Si<sub>3</sub>N<sub>4</sub>(0001) (β phase) covered by NH<sub>2</sub> at 6.0 per nm² and NH at 6.0 per nm², etch step (*N)2(*NH)SiF + FNO(g) → (*N)2SiF2 + *NH(NO) (FNO breaking the Si-N back bond (to *NH)), 1.50 nm² cell
functional: HSE06-D3(BJ)//r2SCAN+rVV10 with a ωB97M-V cluster correction
remark: not checked against measurements
adsorption energy before reaction (negative if bound): -0.13 eV
reaction energy referenced to the separated reactants: 0.81 eV

wurtzite GaN (P63mc), interstitial N, charge +2, spin 1/2, about C1 symmetry, nucleus: Ga with 4 N at 1.91 to 1.96 Å, 4.64 Å from the atom with the most spin
functional: HSE06
remark: the isotropic part lacks core polarization
A<sub>iso</sub>(⁶⁹Ga): 9.94 MHz
⁶⁹Ga anisotropic hyperfine parameter b (A∥ = a + 2b): 1.38 MHz